| crystal | system | theory | result |
|---|---|---|---|
| TaS2 | sheet, two layers, turned 180°, S over S | DFT-LDA | near-Fermi-level density of states (DOS, window half-width ≈ 0.2 eV) 0.709 states/eV per atom |
| NbS2 (niobium disulfide) | nanosheet, two layers, parallel, S over S | DFT-LDA | near-Fermi-level density of states (DOS, window half-width ≈ 0.2 eV) 0.809 states/eV per atom; interlayer binding energy of the bilayer 0.157 J/m2 |
| TiSSe | nanosheet, two layers, turned 180°, S over Se | rev-vdW-DF2 | near-Fermi-level density of states (DOS, window half-width ≈ 0.2 eV) 0.221 states/eV per atom; interlayer binding energy of the bilayer 0.260 J/m2 |